Calculated properties

CaCuSi [P-6m2] / DFT (r2SCAN) / resistivity times mean free path along worst axis: 17.2 ×10⁻¹⁶ Ω m²